Simulation summary

At the rev-vdW-DF2 level, the reaction MoH2Cp2* → MoH2(Cp)* + (Cp)* on Mo(321) precovered with 10.8 O per nm² (1.67 nm² cell) (remark: this method missed its lab check on clean surfaces' barriers; the saddle has no imaginary mode on a rigid slab) shows an apparent activation energy relative to the gas-phase reactant of -2.07 eV and a change in apparent activation energy relative to the clean surface, both measured from the gas phase of 2.47 eV.